DFT results

Task: estimate the r²SCAN result for a Zn atom (bonded to 4 O; 3.03 Å from the defect) at an O vacancy holding one H (charge -1; as H on metal; the missing O was bonded to 1 In, 2 Ga and 1 Zn; nearest metals Ga at 1.8 Å, In at 2.5 Å, Ga at 2.5 Å, Zn at 2.7 Å and Zn at 2.9 Å) in a-InGaZnO<sub>4</sub> (low density, 5.53 g/cc) (remark: not checked against measurements; a learned potential made the glass; it may ionize in a larger cell; metals trap two of the electrons, and in HSE06 such forms are almost never as stable as charge +1; includes a lasting rearrangement of the glass; without the cell's charged background, about 0.2 eV higher per unit of positive charge; with the core hole its sign may differ).
Answer: initial-state zinc 1s core-electron binding energy minus its mean value in the film without defects 0.63 eV and defect-induced initial-state shift in the Zn 1s binding energy of the same atom 0.02 eV